the F-terminated α-cristobalite SiO₂(101) surface (4.9 F/nm²) after adsorption of 0.6 HF molecules per nm² (1.63 nm² supercell) was studied in r2SCAN+rVV10 (remark: a rebuilt layer, which a real surface needn't reach), where its mean Bader charge of added H bonded to 1 O equals 0.62 e and its d_H-O (avg.), added H bound to 1 O equals 0.959 Å.

Within r2SCAN+rVV10, aminated m-HfO₂(001) (3.8 μ-NH₂/nm², 3.8 μ-OH/nm²) + 3.8 adsorbed HF/nm² (1.05 nm² supercell) (remark: a rebuilt layer, which a real surface needn't reach; the starting surface has a lower form) is found to have a mean Bader charge of added H bonded to 1 N of 0.42 e and a d_H-N (avg.), added H bound to 1 N of 1.018 Å.

Within r2SCAN+rVV10, HF-adsorbed β-Ga₂O₃(010) (rearranged, initially clean, 0.7 molecules/nm²) (1.37 nm² supercell) (remark: a rebuilt layer, which a real surface needn't reach) is found to have a mean Bader charge of added H bonded to 1 O of 0.65 e and a d_H-O (avg.), added H bound to 1 O of 0.993 Å.

Within r2SCAN+rVV10, structurally rearranged OH-functionalized amorphous Al₂O₃ that has adsorbed 0.9 HF molecules per square nanometer (1.11 nm² supercell) (remark: a rebuilt layer, which a real surface needn't reach; one patch of a glass that a learned potential made) is found to have a mean Bader charge of added F bonded to 1 Al of -0.89 e and a d_F-Al (avg.), added F bound to 1 Al of 1.658 Å.